DFT results

We ran rev-vdW-DF2 with spin-orbit coupling on a bilayer of α-In2Se3 (fourfold side down) on α-In2Se3 (fourfold side up) midway between AcBbA BcCaB and AcBbA CaAbC stacking (sites lettered from the bottom, anions in capitals, doped by two symmetric gates, carriers at 300 K, atoms held fixed) (remark: not checked against measurements) and found that its electronic free energy relative to AcBbA BcCaB stacking with 3×10¹³ electrons per cm² is 20.14 meV per unit cell.